Calculated properties

DD-r²SCAN predicts that a substitutional tungsten impurity at the cadmium site (W_Cd) in zinc blende CdTe (F-43m, No. 216) (energetically preferred configuration in each charge state) (remark: not checked against measurements) has an Ω_rel at q = 0 of -6.3 Å^3, a biaxial strain coefficient of the defect formation energy ((001) plane, tensile positive), lowest value over all orientations, charge state 0 of -49 meV/%, a max. slope of formation energy vs. (001) biaxial tensile strain across orientational variants of the defect, charge 0 of 41 meV/%, a dE_f/dε for uniaxial stress ∥ [110] (ε > 0 in tension, q = 0, min. over orientations) of -25 meV/% and a strain sensitivity of the defect formation energy under [110] uniaxial tensile stress, signed maximum over orientations (q = 0) of 20 meV/%. HSE06 predicts that silver at an interstitial site (Ag_i) in cassiterite (SnO2) (at the global minimum of its migration energy profile) (remark: not checked against measurements) has a trace of the relaxation volume tensor for q = +2, EF at the VBM of 14.8 Å^3 and a ΔV_rel (q = +2, EF = EC) of 32.4 Å^3. HSE06 predicts that the nitrogen-silicon pair (N_i–Si_Ga) in wurtzite GaN (P63mc, No. 186) (energetically preferred configuration in each charge state) (remark: not checked against measurements) has a trace of the relaxation volume tensor for q = +1, EF at the VBM of 7.2 Å^3, a ΔV_rel (q = +1, EF = EC) of 13.3 Å^3, a dE_f/dε_∥ ((001) biaxial strain, tension positive, charge state +1, EF = E_VBM) of -112 meV/%, a minimum ∂E_form/∂ε over orientations, uniaxial tension along [100] with lateral relaxation, charge state +1, Fermi level at Ev of -63 meV/% and a max. dE_f/dε over orientations (uniaxial stress ∥ [100], tensile ε > 0, q = +1, EF = E_VBM) of 13 meV/%. DD-r²SCAN predicts that the fluorine-fluorine pair (F_i–F_i) in fluorite CaF2 (energetically preferred configuration in each charge state) (remark: the spin is unsure; not checked against measurements) has a trace of the relaxation volume tensor for q = +1, EF at the VBM of 17.8 Å^3 and a ΔV_rel (q = +1, EF = EC) of 29.2 Å^3. DD-r²SCAN gives Hf on Al's site next to Si on Al's site in wurtzite AlN (P63mc) (in its lowest form at each charge) (remark: not checked against measurements) a trace of the relaxation volume tensor for q = +1, EF at the VBM of 5.4 Å^3, a ΔV_rel (q = +1, EF = EC) of 12.4 Å^3, a dE_f/dε_∥ ((001) biaxial strain, tension positive, charge state +1, EF = E_VBM) of -101 meV/%, a minimum ∂E_form/∂ε over orientations, uniaxial tension along [100] with lateral relaxation, charge state +1, Fermi level at Ev of -75 meV/% and a max. dE_f/dε over orientations (uniaxial stress ∥ [100], tensile ε > 0, q = +1, EF = E_VBM) of -11 meV/%. HSE06 predicts that a substitutional osmium impurity at the germanium site (Os_Ge) in rutile GeO2 (P42/mnm, No. 136) (energetically preferred configuration in each charge state) (remark: not checked against measurements) has a trace of the relaxation volume tensor for q = +2, EF at the VBM of 4.8 Å^3, a ΔV_rel (q = +2, EF = EC) of 21.7 Å^3, a dE_f/dε_∥ ((001) biaxial strain, tension positive, charge state +2, EF = E_VBM) of -24 meV/% and a ∂E_form/∂ε for [100] uniaxial loading with free lateral relaxation, tensile strain positive, charge +2, Fermi energy at the VBM of -7 meV/%. DD-r²SCAN predicts that the fluorine-silicon pair (F_i–Si_Ge) in diamond-cubic Ge (Fd-3m, No. 227) (energetically preferred configuration in each charge state) has a trace of the relaxation volume tensor for q = -1, EF at the VBM of 4.3 Å^3, a ΔV_rel (q = -1, EF = EC) of -3.5 Å^3, a dE_f/dε_∥ ((001) biaxial strain, tension positive, charge state -1, EF = E_VBM) of -26 meV/%, a minimum ∂E_form/∂ε over orientations, uniaxial tension along [110] with lateral relaxation, charge state -1, Fermi level at Ev of -23 meV/% and a max. dE_f/dε over orientations (uniaxial stress ∥ [110], tensile ε > 0, q = -1, EF = E_VBM) of -2 meV/%. DD-r²SCAN predicts that the vacancy-hafnium pair (Va_O–Hf_Al) in θ-Al2O3 (C2/m, No. 12) (energetically preferred configuration in each charge state) (remark: not checked against measurements) has a trace of the relaxation volume tensor for q = +1, EF at the VBM of 7.4 Å^3, a ΔV_rel (q = +1, EF = EC) of 14.6 Å^3, a dE_f/dε_∥ ((001) biaxial strain, tension positive, charge state +1, EF = E_VBM) of -149 meV/% and a ∂E_form/∂ε for [100] uniaxial loading with free lateral relaxation, tensile strain positive, charge +1, Fermi energy at the VBM of -38 meV/%. r²SCAN gives the silicon-oxygen pair (Si_Al–O_As) in zinc blende AlAs (energetically preferred configuration in each charge state) (remark: not checked against measurements) a trace of the relaxation volume tensor for q = +1, EF at the VBM of -23.5 Å^3, a ΔV_rel (q = +1, EF = EC) of -26.7 Å^3, a dE_f/dε_∥ ((001) biaxial strain, tension positive, charge state +1, EF = E_VBM) of 117 meV/%, a minimum ∂E_form/∂ε over orientations, uniaxial tension along [110] with lateral relaxation, charge state +1, Fermi level at Ev of -2 meV/% and a max. dE_f/dε over orientations (uniaxial stress ∥ [110], tensile ε > 0, q = +1, EF = E_VBM) of 117 meV/%. HSE06 gives the lithium-beryllium pair (Li_Ga–Be_Ga) in beta-Ga2O3 (C2/m, No. 12) (energetically preferred configuration in each charge state) (remark: not checked against measurements) a trace of the relaxation volume tensor for q = -1, EF at the VBM of 0.6 Å^3, a ΔV_rel (q = -1, EF = EC) of -6.8 Å^3, a dE_f/dε_∥ ((001) biaxial strain, tension positive, charge state -1, EF = E_VBM) of -5 meV/% and a ∂E_form/∂ε for [100] uniaxial loading with free lateral relaxation, tensile strain positive, charge -1, Fermi energy at the VBM of 9 meV/%. r²SCAN gives the sulfur-oxygen pair (S_C–O_C) in 4H-SiC (P63mc, No. 186) (energetically preferred configuration in each charge state) (remark: not checked against measurements) a trace of the relaxation volume tensor for q = +2, EF at the VBM of 10.9 Å^3, a ΔV_rel (q = +2, EF = EC) of 11.7 Å^3, a dE_f/dε_∥ ((001) biaxial strain, tension positive, charge state +2, EF = E_VBM) of -343 meV/%, a minimum ∂E_form/∂ε over orientations, uniaxial tension along [100] with lateral relaxation, charge state +2, Fermi level at Ev of -268 meV/% and a max. dE_f/dε over orientations (uniaxial stress ∥ [100], tensile ε > 0, q = +2, EF = E_VBM) of -46 meV/%. DD-r²SCAN predicts that N on O's site next to O on N's site in Si2N2O (Cmc21) (in its lowest form at each charge) (remark: not checked against measurements) has an Ω_rel at q = 0 of -0.6 Å^3, a dE_f/dε for biaxial strain in the (001) plane, tension positive, q = 0 of -41 meV/% and a strain derivative of the defect formation energy under uniaxial tension along [100], charge state 0 of -66 meV/%. r²SCAN predicts that the boron-aluminum pair (B_Si–Al_Si) in beta-Si3N4 (P63/m, No. 176) (energetically preferred configuration in each charge state) (remark: the pair may not be bound; not checked against measurements) has a trace of the relaxation volume tensor for q = -2, EF at the VBM of -1.8 Å^3, a ΔV_rel (q = -2, EF = EC) of -6.4 Å^3, a dE_f/dε_∥ ((001) biaxial strain, tension positive, charge state -2, EF = E_VBM) of 68 meV/%, a minimum ∂E_form/∂ε over orientations, uniaxial tension along [100] with lateral relaxation, charge state -2, Fermi level at Ev of -2 meV/% and a max. dE_f/dε over orientations (uniaxial stress ∥ [100], tensile ε > 0, q = -2, EF = E_VBM) of 37 meV/%. r²SCAN gives N on Si's site next to Se on Si's site in diamond cubic Si (Fd-3m) (in its lowest form at each charge) an Ω_rel at q = 0 of -17.8 Å^3, a dE_f/dε for biaxial strain in the (001) plane, tension positive, q = 0 of 136 meV/%, a dE_f/dε for uniaxial stress ∥ [110] (ε > 0 in tension, q = 0, min. over orientations) of -1 meV/% and a strain sensitivity of the defect formation energy under [110] uniaxial tensile stress, signed maximum over orientations (q = 0) of 129 meV/%. r²SCAN predicts that the vacancy-beryllium pair (Va_Sb–Be_Ga) in zinc blende GaSb (energetically preferred configuration in each charge state) (remark: not checked against measurements) has an Ω_rel at q = 0 of -25.7 Å^3, a biaxial strain coefficient of the defect formation energy ((001) plane, tensile positive), lowest value over all orientations, charge state 0 of 68 meV/%, a max. slope of formation energy vs. (001) biaxial tensile strain across orientational variants of the defect, charge 0 of 159 meV/%, a dE_f/dε for uniaxial stress ∥ [110] (ε > 0 in tension, q = 0, min. over orientations) of 13 meV/% and a strain sensitivity of the defect formation energy under [110] uniaxial tensile stress, signed maximum over orientations (q = 0) of 141 meV/%. PBEsol gives nickel at an interstitial site (Ni_i) in cubic In2O3 (at the global minimum of its migration energy profile) (remark: not checked against measurements) a trace of the relaxation volume tensor for q = +2, EF at the VBM of 6.9 Å^3 and a ΔV_rel (q = +2, EF = EC) of 17.5 Å^3. DD-r²SCAN predicts that the boron-aluminum pair (B_Mg–Al_Mg) in B1 MgO (energetically preferred configuration in each charge state) (remark: not checked against measurements) has a trace of the relaxation volume tensor for q = +1, EF at the VBM of -2.5 Å^3 and a ΔV_rel (q = +1, EF = EC) of 7.9 Å^3. DD-r²SCAN gives the hydrogen-silicon pair (H_i–Si_Hf) in zircon-type HfSiO4 (energetically preferred configuration in each charge state) (remark: not checked against measurements) a trace of the relaxation volume tensor for q = -1, EF at the VBM of 8.7 Å^3, a ΔV_rel (q = -1, EF = EC) of 4.8 Å^3, a dE_f/dε_∥ ((001) biaxial strain, tension positive, charge state -1, EF = E_VBM) of -195 meV/%, a minimum ∂E_form/∂ε over orientations, uniaxial tension along [100] with lateral relaxation, charge state -1, Fermi level at Ev of -120 meV/% and a max. dE_f/dε over orientations (uniaxial stress ∥ [100], tensile ε > 0, q = -1, EF = E_VBM) of -65 meV/%. HSE06 gives N on O's site next to Y on Hf's site in HfO2 (Pca21) (in its lowest form at each charge) (remark: not checked against measurements) a trace of the relaxation volume tensor for q = +2, EF at the VBM of 12.0 Å^3, a ΔV_rel (q = +2, EF = EC) of 14.8 Å^3, a dE_f/dε_∥ ((001) biaxial strain, tension positive, charge state +2, EF = E_VBM) of -261 meV/% and a ∂E_form/∂ε for [100] uniaxial loading with free lateral relaxation, tensile strain positive, charge +2, Fermi energy at the VBM of -55 meV/%. r²SCAN predicts that rhodium at an interstitial site (Rh_i) in zinc blende GaAs (energetically preferred configuration in each charge state) has a trace of the relaxation volume tensor for q = +1, EF at the VBM of 10.6 Å^3, a ΔV_rel (q = +1, EF = EC) of 28.3 Å^3, a dE_f/dε_∥ ((001) biaxial strain, tension positive, charge state +1, EF = E_VBM) of -55 meV/% and a ∂E_form/∂ε for [110] uniaxial loading with free lateral relaxation, tensile strain positive, charge +1, Fermi energy at the VBM of -27 meV/%. DD-r²SCAN gives the hydrogen-yttrium pair (H_i–Y_Hf) in ordered Hf0.5Zr0.5O2 (Pc, No. 7) (ordered alloy, lowest-energy configuration for each charge state) (remark: not checked against measurements) a trace of the relaxation volume tensor for q = -2, EF at the VBM of 9.8 Å^3, a ΔV_rel (q = -2, EF = EC) of 5.5 Å^3, a dE_f/dε_∥ ((001) biaxial strain, tension positive, charge state -2, EF = E_VBM) of -97 meV/% and a ∂E_form/∂ε for [100] uniaxial loading with free lateral relaxation, tensile strain positive, charge -2, Fermi energy at the VBM of 24 meV/%. HSE06 predicts that manganese at an interstitial site (Mn_i) in C-type Y2O3 (at the global minimum of its migration energy profile) (remark: depends on the cell's size; a rival form or path lies close; not checked against measurements) has a trace of the relaxation volume tensor for q = +3, EF at the VBM of 13.9 Å^3 and a ΔV_rel (q = +3, EF = EC) of 27.8 Å^3. r²SCAN gives the vacancy-tin pair (Va_Zr–Sn_Zr) in rock salt ZrN (at the global minimum of its migration energy profile) (remark: a rival form or path lies close; not checked against measurements) an Ω_rel of -1.3 Å^3. r²SCAN gives helium diffusing interstitially in ZrSi2 (Cmcm, No. 63) (top of the in-plane migration barrier, (010) plane, He in a 1Zr+2Si environment, host Si off-lattice) (remark: rough, from a coarse k-mesh) an Ω_rel of 12.6 Å^3.